rev-vdW-DF2 predicts that solid Fe(C6H4N)(C5H5) (C6H4N has SMILES [N-]=C=C1C=CC=C1) (molecular crystal structure, sp. gr. P212121, primitive cell containing 4 f.u.) has a calculated density of 1.650 g/cm³, a minimum lattice parameter, min(a, b, c) of 7.520 Å, a second-smallest lattice parameter, median(a, b, c) of 10.263 Å, a length of the longest crystallographic axis of 11.007 Å and a Γ-point frequency of the lowest optical branch of 39 cm⁻¹. r2SCAN gives an In atom (bonded to 5 O; 2.60 Å from the defect) at interstitial H (charge -1; as H on metal; nearest metals Zn at 1.7 Å, In at 1.8 Å, In at 2.6 Å, In at 3.3 Å and Ga at 3.7 Å) in amorphous mixed oxide of indium, gallium and zinc in the atomic proportions 3:2:1 (remark: such values missed their lab check, which had only other elements; a learned potential made the glass; usually not the lowest form at this charge) a ¹¹⁵In NMR quadrupolar coupling parameter C_Q of 278 MHz and a ηQ of 0.44. transition-state theory on r2SCAN+rVV10 predicts that one adsorbed copper atom at a step with a triangular microfacet (B type) on the (111) surface of silver (remark: this method missed its lab check on barriers; the prefactor is assumed, and may be tenfold off) has an exchange rate per path for step descent at 25 °C of 2.1e+10 s⁻¹ and an exchange rate per path for step descent at 100 °C of 5.2e+10 s⁻¹. RPBE//rev-vdW-DF2 predicts that Cu(P(CH3)3)(acac) adsorbed on Al-terminated θ-CuAl2(001) precovered with 5.5 C2H5 per nm² (1.83 nm² cell, acac: acetylacetonate) (remark: the same calculation in rev-vdW-DF2 missed its lab check on clean surfaces; the surface itself rearranges; an adsorbed state may be short-lived; it may split as it lands; a bond is so stretched that an adsorbate may be little more than its pieces; the clean surface was searched harder than the layer; it binds differently on the clean surface) has an adsorption energy relative to that on the clean surface (positive = destabilized) of 2.21 eV. HSE06 gives a rhenium-for-zirconium substitution in polar orthorhombic ZrO2 (remark: spin-orbit coupling matters here, and is left out; less sure for a partly filled d or f shell; an unsure finite-size correction; the host's gap may be too narrow) a trap level Et − Ev (3−/5−) of 4.80 eV and a trap depth Ec − Et (3−/5−) of 0.73 eV. DD-PBE0 on HSE06 geometries predicts that F on O's site next to Y on Ge's site in α-quartz GeO2 (space group P3121) (charge +1, spin 1/2, about C1 symmetry, nucleus: Ge with 4 O at 1.73 to 1.74 Å, 3.6 Å from the atom with the most spin) has an e²qQ/h of ⁷³Ge of -10.7 MHz and a net unpaired spin inside the atomic Voronoi polyhedron of -0.001 electrons. DLPNO-CCSD(T)/CBS//B3LYP-D4 plus ωB97M-V/SMD solvation gives the aqueous cleavage of the Ge-H bond of GeH2(SiH3)-H (a cluster model of SiGe) by F⁻ (3 further explicit waters, etchant at 1 mol/L, direct path with no adduct) (remark: this method missed its lab check; the change with temperature is unreliable; ωB97M-V's barriers for Ge and SiGe are far above those from measured etch rates) a log10 of the Eyring rate constant per bond (s⁻¹) at 80 °C and 1 M etchant of -16.0. r2SCAN predicts that the complex formed by a zinc-for-gallium substitution and a missing gallium atom in wurtzite GaN (overall spin moment 2 μB when the defect charge is 0, 3 μB when it is -1, metastable arrangement when it is 0) (remark: the same atoms are lower as another defect; may be a broken-symmetry spin state; the spin is unsure) has a generalised configuration coordinate offset ΔQ between the 0 and -1 charge states of 1.26 amu^½ Å and a largest atomic displacement between the 0 and -1 charge states of 0.08 Å. ωB97X-D3(BJ) gives the gas-phase insertion SiCl(CH3)3 + SiHCl → CH3SiHClSiCl(CH3)CH3 a Si–C interatomic distance for the bond that reacts in the first reactant of 1.86 Å, a MBO of the reacting Si–C bond in reactant 1 of 1.15 and a Hirshfeld charge q_Si in reactant 1 of 0.39 e. optB88-vdW//rev-vdW-DF2 gives the reaction SiN(C(CH3)(NCH3))(CH3)* → Me-amd* + Si* on Co/Si-terminated CoSi2(110) (Me-amd: N,N'-dimethylacetamidinate) (remark: the same calculation in rev-vdW-DF2 missed its lab check) an activation energy from the adsorbed reactant of 0.57 eV. PBE0-D3(BJ) on r2SCAN+rVV10 geometries predicts that the reaction Ge-Se + H2S → Ge-SH + H-Se of one molecule with one Ge-Se bond in non-crystalline GeSe2 (at one 2.39 Å bond picked as typical, with the attacked Ge bonded to 4 Se, and the leaving Se to 1 Se and 1 Ge at an angle of 102° to the bond) (remark: a learned potential made the glass) has a computed Γ-point band gap of the cell before the molecule is introduced of 2.39 eV, a computed zone-center band gap of the supercell with the intact molecule next to the reaction site of 2.36 eV and a computed Γ-point electronic gap of the cell in the reaction's final state of 2.44 eV. HSE06 gives the complex formed by a fluorine-for-oxygen substitution and an yttrium-for-hafnium substitution in o-HfO2 (space group Pca21, #29) (charge -1, spin 1/2, on the O site with 3 Hf at a mean 2.10 Å, about C1 symmetry, nucleus: Hf with 7 O at 2.04 to 2.27 Å, 5.75 Å from the atom with the most spin) (remark: hardly checked against measurements for such a metal; this charge is never the stable one; the electron may be partly the host's own; the orbital term is left out, and may be large; the isotropic part lacks core polarization) an isotropic component of the ¹⁷⁷Hf hyperfine tensor of 14.8 MHz and a dipolar ¹⁷⁷Hf hyperfine coupling constant T (A∥ = a_iso + 2T) of 0.40 MHz. HSE06 on r2SCAN geometries gives an O atom (bonded to 3 In at 2.09 to 2.28 Å) in amorphous In-Ga-Zn oxide (In:Ga:Zn = 1:3:6) (defect-free, quenched sample 8) (remark: such values missed their lab check; a learned potential made the glass) a ¹⁷O C_Q of 5.62 MHz. r2SCAN predicts that Pd at a Σ = 5 (001) twist boundary in bcc Mo (one segregated atom for every 0.99 nm² of boundary) (remark: not checked against measurements) has a surface segregation energy from a substitutional site in bulk Mo, solute at its most stable site on either fracture surface (negative if bound) of -2.13 eV. binary-encounter-Bethe (BEB) theory on G0W0 levels//ωB97X-D3(BJ) gives gaseous tBu-dad (name: 1,4-di-tert-butyl-1,4-diazabutadiene) (remark: not checked against measurements) a total cross section for ionization by electron impact at 10 eV of 0.106 Å², a total cross section for ionization by electron impact at 12 eV of 0.860 Å², a total cross section for ionization by electron impact at 15 eV of 3.77 Å², a total cross section for ionization by electron impact at 20 eV of 10.9 Å², a total cross section for ionization by electron impact at 30 eV of 21.4 Å² and a total cross section for ionization by electron impact at 50 eV of 30.1 Å². r2SCAN gives interstitial hydrogen in B1 MgO (total magnetic moment 0 μB for q = +1 and 1 μB for q = 0) (remark: one charge is never the lowest (negative U); one vibration describes it poorly; from an extrapolated curve; such values missed their lab check) a S (q = 0, from the q = +1 geometry) of 37. PBEsol predicts that an adsorbed Mn4 cluster on the basal plane of monolayer 1T-PtSe2 (lowest-energy structure found, unreacted with the surface) (remark: the same calculation in r2SCAN+rVV10 missed its lab check; rests on an intact structure that is metastable against reacting with the surface; its magnetic state differs between methods) has an Eb = (E_slab + n E_atom − E_cluster/slab)/n of 2.48 eV. rev-vdW-DF2 gives a bilayer of GaSe-type Ga2SSe (S-Ga-Ga-Se from the bottom) on ZrS2 in AbC BaaB stacking (sites lettered from the bottom, anions in capitals, strained to a common lattice) (remark: not checked against measurements; sensitive to the choice of valence shells) an energy relative to AbC AccA stacking of 11.53 meV per unit cell and a spacing of the atomic planes bounding the van der Waals gap of 3.071 Å. harmonic transition-state theory on optB88-vdW//rev-vdW-DF2 gives the reaction (CH3)2NNH2* → N(CH3)2* + NH2* on Rh(111) precovered with 1.3 hfac per nm² (1.57 nm² cell, hfac: hexafluoroacetylacetonate) (remark: the same calculation in rev-vdW-DF2 missed its lab check on clean surfaces' barriers; may be too fast, as any rise to the separated fragments isn't counted) a log₁₀ of the forward rate constant kf (s⁻¹) at 200 °C of 9.3, a log₁₀ of the forward rate constant kf (s⁻¹) at 300 °C of 10.1 and a log₁₀ of the forward rate constant kf (s⁻¹) at 400 °C of 10.8. optB88-vdW//rev-vdW-DF2 predicts that the reaction Ni(iPr-amd)* + H* → Ni* + HiPr-amd* on Ni/Si-terminated NiSi(010) (axes b < a < c) (HiPr-amd: N,N'-diisopropylacetamidine, iPr-amd: N,N'-diisopropylacetamidinate) (remark: the same calculation in rev-vdW-DF2 missed its lab check) has a reaction barrier referenced to the separately adsorbed reactants of 1.47 eV. PBEsol ΔSCF on r2SCAN+rVV10 geometries gives a surface Cu atom (bonded to H and 8 Cu, and to Ge of the adsorbate; 0.1 Å above the adsorbate-free surface's top heavy atom; one of 3 alike) beside reacted GeH4 (split into GeH3 (on Cu) and H (on Cu)) on pristine copper (100) substrate (adsorbed at an areal density of 0.99/nm²) (remark: its lab check passed, but had no case like this; other products may be lower) an EB(Cu 2p3/2) (EF = 0, calibrated to one experimental line) of 932.98 eV and a ΔEB(Cu 2p3/2) relative to the substrate line of 0.17 eV. G0W0@ωB97X-D3(BJ)//ωB97X-D3(BJ) gives gaseous RuCpH(CO) (name: carbonyl(cyclopentadienyl)hydridoruthenium) (remark: not checked against measurements) a vertical ionization energy from occupied level 13 (counted from the HOMO, degenerate levels as one) of 18.5 eV, a vertical ionization energy from occupied level 14 (counted from the HOMO, degenerate levels as one) of 23.1 eV, a vertical ionization energy from occupied level 15 (counted from the HOMO, degenerate levels as one) of 27.4 eV and a vertical ionization energy from occupied level 16 (counted from the HOMO, degenerate levels as one) of 33.8 eV. RPBE-D3//r2SCAN+rVV10 predicts that Hf(NMe2)4 adsorbed on AlN(10-10), with one F on each top Al and one H on each top N (associative (non-dissociative) adsorption at 1.08 nm⁻²) (remark: not checked against measurements) has an adsorption energy (negative if bound) of -0.59 eV. rev-vdW-DF2 predicts that the step HCOOH* → HCOO* + H* on TMM-precovered Ru(0001) (2.9 TMM/nm²) (1.02 nm² cell, tmm: trimethylenemethane) (remark: the barrier may be too high, as the path starts above the reactants' lowest state) has an O-H bond length in the transition state (breaking bond) of 1.26 Å, a ν‡ (magnitude of the imaginary frequency, fixed slab) of 1044 cm⁻¹, a Bader charge on the adsorbate in the transition state (net) of -0.36 e and a ΔE_ZPE‡ for the forward reaction of -0.15 eV. DD-RSH-CAM predicts that Na on Bi's site in rhombohedral Bi2Se3 (space group R-3m) has a shortest Na–Se bond length, q = -2 of 2.92 Å and a sodium displacement from the lattice site in the -2 charge state of 0.02 Å. HSE06 on r2SCAN geometries predicts that an O atom (bonded to 4 In; 3.46 Å from the defect) at an O vacancy with one H 4.1 Å away (charge -1; as H on metal; the missing O was bonded to 1 In and 2 Ga; the metals nearest to the vacant site are In at 1.6 Å, In at 1.6 Å, In at 2.9 Å, In at 3.2 Å and Ga at 3.5 Å) in amorphous In-Ga oxide (In:Ga = 2:1) (remark: such values missed their lab check; a learned potential made the glass; metals trap two of the electrons, and in HSE06 such forms are almost never as stable as charge +1; the sign means little, as η is near 1) has a ¹⁷O C_Q of -2.70 MHz. HSE06 on r2SCAN geometries predicts that SrF2 (space group Fm-3m, #225) (fluorite lattice, pulled along [100], free to deform laterally and in shear) (remark: past the first instability in r2SCAN; on a coarse k-mesh that may miss the band edges) has a band gap at the r2SCAN maximum stress of 4.04 eV. r2SCAN gives interstitial Ga in amorphous W2C (relaxed from the largest voids, site-averaged) (remark: not checked against measurements; a learned potential made the glass; an estimate, as the glass settled further at some sites) a dissolution energy relative to bulk Ga of 1.02 eV. r2SCAN predicts that a Zn atom (bonded to 6 O; to 5 O without the defect; 2.55 Å from the defect) at interstitial H (charge -1; as a hydroxyl; nearest metals Ga at 2.4 Å, Zn at 2.6 Å, In at 2.8 Å, Ga at 3.0 Å and Ga at 3.1 Å) in amorphous mixed oxide of indium, gallium and zinc in the atomic proportions 2:3:1 (remark: not checked against measurements; a learned potential made the glass; metals trap two of the electrons, and in HSE06 such forms are almost never as stable as charge +1; includes a lasting rearrangement of the glass; without the cell's charged background, about 0.2 eV higher per unit of positive charge; with the core hole its sign may differ) has an initial-state ΔBE(Zn 1s) vs. the Zn mean in the defect-free film of -0.51 eV and a Zn 1s BE shift (initial state only, same atom, defective minus pristine) of -0.33 eV. RPBE//rev-vdW-DF2 gives HCOOH* dissociation into HCO* and OH* on Ir(111) with 2.9 preadsorbed CH2CHCH2 per nm² (lateral cell area: 1.03 nm²) an ETS − E(separately adsorbed products) of 0.37 eV and a difference in gas-referenced transition-state energy between the covered and clean surfaces (covered − clean) of 0.51 eV. r2SCAN gives helium interstitial migration in TaC (space group Fm-3m, #225) (highest-energy TS for 3D migration, He coordination: 2 C + 2 Ta) (remark: rough, from a coarse k-mesh) a relaxation volume of 7.5 Å3. ωB97M-V/C-PCM//B3LYP-D4 predicts that the H3PO4-facilitated reaction of water with Si(OH)3-SiH3 (a silicon cluster model) that breaks the Si–Si bond in aqueous solution (plus 3 explicit H2O, etchant conc. 1 M, proceeding associatively) (remark: this method missed its lab check) has a Gibbs free energy change for forming the intermediate adduct from the separated reactants at 25 °C of 63.6 kJ/mol.